Calculated properties

According to PBEsol+DMFT, Ta5WRu4 (P4/mmm) has a largest lasting moment of a d shell in the paramagnet of 0.201 μB, a largest instantaneous moment of a d shell of 1.511 μB and a mass enhancement of the quasiparticles of 1.117.

According to DFT (PBEsol), Au2Al (Cmc2_1) has a density of states within about 0.2 eV of the Fermi level of 0.273 states/eV per atom.

According to DFT (r2SCAN), In2AlF6 (C2/m) has a density of states within about 0.4 eV of the Fermi level of 0.052 states/eV per atom.

At the hybrid DFT (HSE06) level, Al3Ga3NP3As2 (Pm) shows a theoretical band gap of 0.75 eV.

According to DFT (r2SCAN), Se substituting for Te (next to 3 Ta) in Hf2TaS4Te2 (P3m1) (1 in 8) has a density of states within about 0.4 eV of the Fermi level of 0.335 states/eV per atom.

At the hybrid DFT (HSE06) level, W substituting for Zr (next to 12 Cr and 4 Zr) in Zr3Cr8Al (P3m1) (1 in 9) shows a density of states within about 0.4 eV of the Fermi level of 0.655 states/eV per atom.

According to TM, Bi substituting for Ba (10-fold site) in BaIrO3 (C2/c) (1 in 6) (remark: doubtful: it includes the strain energy of another functional's geometry) has a substitution energy of 4.17 eV.

According to hybrid DFT (HSE06), a cadmium substitutional on magnesium (next to 1 Mg, 3 Ru and 12 Zn) in Mg3RuZn8 (P3m1) (sublattice concentration 1/9) has a substitution energy of 0.68 eV.